Calculated properties

Compound & Space group & Case & Method & Remark & Principal ¹⁷O hyperfine value (smallest in size) [MHz] & Principal ¹⁷O hyperfine value (middle in size) [MHz] & Principal ¹⁷O hyperfine value (largest in size) [MHz] & Core-polarization part of the isotropic ¹⁷O hyperfine coupling [MHz] \\
\hline
quartz (silica) & P3$_{2}$21 & Mg–N defect pair (Mg$_{\mathrm{Si}}$–N$_{\mathrm{O}}$), charge +2, spin 1/2, about C1 symmetry, nucleus: O with 2 Si at 1.60 to 1.63 Å, 3.7 Å from the atom with the most spin & HSE06 & - & -1.65 & -1.71 & -3.03 & 0.10 \\
monoclinic zirconia & P2$_{1}$/c & interstitial C (C$_{\mathrm{i}}$), charge +3, spin 1/2, about C1 symmetry, nucleus: O with 1 C at 1.39 Å and 3 Zr at 2.26 to 2.32 Å, 1.39 Å from the atom with the most spin & HSE06 & this charge is never the stable one & -9.55 & -10.7 & -51.0 & 9.37 \\
monoclinic hafnium oxide & P2$_{1}$/c & Si–vacancy defect pair (Si$_{\mathrm{Hf}}$–V$_{\mathrm{O}}$), charge -1, spin 1/2, on the O site with 3 Hf at a mean 2.08 Å, about C1 symmetry, nucleus: O with 1 Si at 1.74 Å and 2 Hf at 2.09 to 2.13 Å, 1.74 Å from the atom with the most spin & HSE06 & - & -3.77 & -4.98 & -12.4 & 1.15 \\
ordered Hf$_{0.5}$Zr$_{0.5}$O$_{2}$ & Pc & Sb at the Hf position (Sb$_{\mathrm{Hf}}$), polar orthorhombic phase, Hf and Zr in alternate (001) planes, charge -2, spin 1/2, about C1 symmetry, nucleus: O with 2 Zr at 2.11 to 2.16 Å, 1 Hf at 2.19 Å and 1 Sb at 2.36 Å, 5.43 Å from the atom with the most spin & HSE06 & this charge is never the stable one; a lower, rearranged state exists & -9.42 & -9.55 & -11.3 & 0.26 \\
alpha-Al2O3 & R-3c & C on O's site next to N on O's site, charge 0, spin 1/2, about C1 symmetry, nucleus: O with 4 Al at 1.83 to 1.97 Å, 2.55 Å from the atom with the most spin & HSE06 & - & -5.22 & -5.31 & -24.7 & 5.01 \\
InGaZnO$_{4}$ (IGZO) & P2/m & Ga–vacancy defect pair (Ga$_{\mathrm{Zn}}$–V$_{\mathrm{Zn}}$), Ga and Zn ordered in rows, charge 0, spin 1/2, about Cs symmetry, nucleus: O with 3 In at 2.22 Å, with the most spin & HSE06 & this charge is never the stable one & 75.8 & 76.1 & -298 & 108 \\